{"formula": "α-cristobalite SiO2(101), θ(F) = 4.9 nm⁻²", "case": "ligand transfer F* + AlCl(CH3)2 → Cl* + AlF(CH3)2, which hands Cl to a top Si atom (originally bonded to 3 O and 1 F), simulation cell with a 1.63 nm² cross-section parallel to the surface", "xc": "r2SCAN+rVV10", "remark": "not checked against measurements; the by-product is still bonded", "ΔE_rxn (separated reactants → adsorbed products, before desorption) [eV]": -0.03, "E_des(product) [eV]": 0.35}